Computed values

According to MS1, L12 Au₃Cu has an electronic density of states near the Fermi level (within about 0.4 eV) of 0.285 states/eV per atom.

At the HSE06 level, CoIrGe₂ (space group P2₁, #4) shows an electronic density of states near the Fermi level (within about 0.4 eV) of 0.216 states/eV per atom.

At the GGA-PBEsol level, the Zr_Sc defect in Sc₂Fe₃Al (space group P6₃/mmc, #194) (1/12 substitution) shows an electronic density of states near the Fermi level (within about 0.4 eV) of 0.898 states/eV per atom, a spin polarization near the Fermi level of -10.69 %, a total spin magnetic moment of the cell of 19.34 Bohr magnetons and a largest local magnetic moment (spin contribution) of 1.418 Bohr magnetons.

At the MS0 level, Pt5Ag (space group P4/mmm) shows an electronic density of states near the Fermi level (within about 0.4 eV) of 1.198 states/eV per atom.

According to SOGGA, Y₈SiAs₄S₃ (space group R-3m, #166) has an electronic density of states near the Fermi level (within about 0.4 eV) of 0.246 states/eV per atom.

At the GGA-PBEsol level, La₃Ni₄Ga₂ (space group C2/m, #12) shows an electronic density of states near the Fermi level (within about 0.4 eV) of 0.785 states/eV per atom.

According to MS-PBEl, the P_Sb defect in Zr₅Sb₃Se (space group P6₃/mcm, #193) (1/12 substitution) has an electronic density of states near the Fermi level (within about 0.4 eV) of 0.575 states/eV per atom.

At the LDA level, Pb substituting for Ga (site 2 of 2) in In2GeGa2Te5 (space group Cm) (1 in 6) shows an electronic density of states near the Fermi level (within about 0.4 eV) of 0.341 states/eV per atom.

At the GGA-PBEsol level, Ga substituting for Ti in Ti2C (space group I41/amd) (1 in 16) shows an electronic density of states near the Fermi level (within about 0.4 eV) of 0.572 states/eV per atom.

According to LDA, the neutral Cuᵢ defect in Ti₄CuGaN₂ (space group P-6m2, #187) (32-atom simulation cell) has an electronic density of states near the Fermi level (within about 0.4 eV) of 0.594 states/eV per atom.

According to r²SCAN, Fe2NiGa (space group F-43m) has an electronic density of states near the Fermi level (within about 0.4 eV) of 0.515 states/eV per atom, a spin polarization near the Fermi level of -29.19 % and a largest local magnetic moment (spin contribution) of 2.803 Bohr magnetons.

At the GGA-PBEsol level, the neutral Mo_Pt defect in Mo₂CrPtN (space group P4/mmm, #123) (30-atom simulation cell) shows an electronic density of states near the Fermi level (within about 0.4 eV) of 0.873 states/eV per atom, a spin polarization near the Fermi level of 1.21 %, a total spin magnetic moment of the cell of 4.938 Bohr magnetons and a largest local magnetic moment (spin contribution) of 1.285 Bohr magnetons.

According to HSE06, the Cd_Zn defect (site 1 of 3) in SrZn₁₁ (space group I4₁/amd, #141) (1/22 substitution) has an electronic density of states near the Fermi level (within about 0.4 eV) of 0.175 states/eV per atom.

According to HSE06, RhCuAl2 (space group Fm-3m) has an electronic density of states near the Fermi level (within about 0.4 eV) of 0.307 states/eV per atom.

At the HSE06 level, the neutral Pt_Zr defect in ZrPt₆Cu (space group P4/mmm, #123) (32-atom simulation cell) shows an electronic density of states near the Fermi level (within about 0.4 eV) of 0.674 states/eV per atom.

According to HSE06, BaLa₃In₂ (space group Pmc2₁, #26) has an electronic density of states near the Fermi level (within about 0.4 eV) of 0.769 states/eV per atom.

According to r2SCAN+D3(BJ)-ATM, a neutral Nb vacancy in Nb2CuC (space group P63/mmc) (32-atom cell) has an electronic density of states near the Fermi level (within about 0.4 eV) of 0.607 states/eV per atom.

According to GGA-PBEsol, the Mo_Rh defect in A15 Nb₃Rh (1/8 substitution) has an electronic density of states near the Fermi level (within about 0.4 eV) of 0.886 states/eV per atom.

According to optB88-vdW, the neutral Au_Mg defect in Mg₄AuCu (space group I422, #97) (48-atom simulation cell) has an electronic density of states near the Fermi level (within about 0.4 eV) of 0.360 states/eV per atom.

At the GGA-PBEsol level, CaPtPdGa₂ (space group I-4m2, #119) shows an electronic density of states near the Fermi level (within about 0.4 eV) of 0.451 states/eV per atom.

According to revTPSS, Cr₄BC (space group Fdd2, #43) has an electronic density of states near the Fermi level (within about 0.4 eV) of 0.773 states/eV per atom.

At the LDA level, Al substituting for Nb in C15 NbCr2 (space group Fd-3m) (1 in 8) shows an electronic density of states near the Fermi level (within about 0.4 eV) of 0.943 states/eV per atom.

At the HSE06 level, Ti₆C₂O (space group P4₂/mnm, #136) shows an electronic density of states near the Fermi level (within about 0.4 eV) of 0.372 states/eV per atom.

At the HSE06 level, the Mg_Zn defect (site 1 of 2) in SrZn₃ (space group Pmmn, #59) (x_Mg = 4.17%) shows an electronic density of states near the Fermi level (within about 0.4 eV) of 0.410 states/eV per atom.

According to HSE06, Ti₃InN (space group Cmmm, #65) has an electronic density of states near the Fermi level (within about 0.4 eV) of 0.483 states/eV per atom.

At the GGA-PBEsol level, Ba4TaRu3O12 (space group R-3m) shows an electronic density of states near the Fermi level (within about 0.4 eV) of 0.430 states/eV per atom, a spin polarization near the Fermi level of -23.17 % and a largest local magnetic moment (spin contribution) of 0.501 Bohr magnetons.

At the optPBE-vdW level, Ni substituting for Fe in Fe3Te8 (space group R-3) (1 in 9) shows an electronic density of states near the Fermi level (within about 0.4 eV) of 0.710 states/eV per atom, a total spin magnetic moment of the cell of 5.098 Bohr magnetons and a largest local magnetic moment (spin contribution) of 0.989 Bohr magnetons.

At the GGA-PBEsol level, ZrAu (space group P4/nmm, #129) shows an electronic density of states near the Fermi level (within about 0.4 eV) of 0.543 states/eV per atom.

According to HSEsol, CoPt₄Ni₃ (space group C2/m, #12) has an electronic density of states near the Fermi level (within about 0.4 eV) of 0.302 states/eV per atom, a spin polarization near the Fermi level of -7.94 % and a largest local magnetic moment (spin contribution) of 2.220 Bohr magnetons.

According to r²SCAN, the Pt_Ni defect in InNiBi (space group F-43m, #216) (1/8 substitution) has an electronic density of states near the Fermi level (within about 0.4 eV) of 0.426 states/eV per atom.

According to OFR2, double perovskite Ba₂CaReO₆ (space group Fm-3m, #225) has an electronic density of states near the Fermi level (within about 0.4 eV) of 0.480 states/eV per atom.

At the GGA-PBEsol level, the Sb_Ir defect (site 1 of 2) in Ir₂Si (space group Pnma, #62) (1/16 substitution) shows an electronic density of states near the Fermi level (within about 0.4 eV) of 0.480 states/eV per atom.